compound; case; functional; remark; upper temperature limit of the ALD window (scanned from 50 to 400 °C) [°C]
thermal ALD of Ir on Ir(111) from Ir(MeCp)(cod), then NH3, then H2; doses: 10 Pa for 2 s then 100 Pa for 10 s then 100 Pa for 10 s, with 5 s purges, cod: 1,5-cyclooctadiene; a mean-field microkinetic model on rev-vdW-DF2 (worse than guessing on published processes); "this model missed its lab check; the model has no sink for the precursor's carbon, so any that stays limits growth; no sign that the precursor is stable; rests on which adsorbates are assumed to crowd each other; the precursor may go on decomposing, so the real window may end far lower; the film may be impure; near this end, the cycles swing, perhaps falsely, and their mean is taken"; 400
Ru thermal ALD on a substrate of Ru(0001) (pulse sequence: Ru(1,5-COD)(CO)3, O3); doses: 10 Pa for 2 s then 100 Pa for 10 s, with 5 s purges, cod: 1,5-cyclooctadiene; a mean-field microkinetic model on r2SCAN+rVV10//rev-vdW-DF2 (worse than guessing on published processes); "this model missed its lab check; the model has no sink for the precursor's carbon, so any that stays limits growth; no sign that the precursor is stable"; 400